Calculated properties

Cu [Fm-3m], interstitial-substitutional C-P pair (P on the Cu site), 3.37 Å pair in a 108-site cell, 3 host atoms common to both first shells, C–Cu coordination number 6 / r2SCAN meta-GGA / off-centre shift of phosphorus relative to its lattice site 0.20 Å